revPBE run on Fe2OSe in R-3m (remark: not the ground state) finished: volume = 14.0 Å³/atom